crystal, space group, method, result
Cs2InBr5, P4/mmm, HSE06 hybrid DFT, volume 42.8 Å³/atom
Mg4ZnCdO6, C2, HSE06 hybrid DFT, calculated band gap 3.66 eV